DFT results

DFT-r2SCAN predicts that interstitial Pd in HfO2 (Pca21) has a palladium Bader net charge at a total defect charge of +4 of 1.35 e, a palladium Bader net charge at a total defect charge of +2 of 0.76 e, a palladium Bader net charge at a total defect charge of +1 of 0.45 e, a palladium Bader net charge at a total defect charge of 0 of 0.09 e, a palladium Bader net charge at a total defect charge of -2 of -0.71 e and a palladium Bader net charge at a total defect charge of -3 of -0.92 e.